DFT results

Zr5Sb3P (P63/mcm), neutral P vacancy, 36-atom cell | DFT (PBEsol) | density of states within about 0.4 eV of the Fermi energy 0.553 states/eV per atom
monoclinic Sr₂As₃P₃ (#8) | DFT (LDA) | formation energy from the elements -0.64 eV/atom
In₃Au, (100)-oriented film, thickness ≈ 10 Å, Ag substituted for the outermost In | DFT (PBEsol) (remark: doubtful: the cells may differ in a second way, such as a distortion that only some of them made, so their differences needn't come from the stated change) | distance from a substituted site to the nearest host atom in the film 2.722 Å
tetragonal AlIn₂PAs₂(100) (#119), slab thickness = 4.2 Å | hybrid DFT (HSE06) | ionisation energy 5.71 eV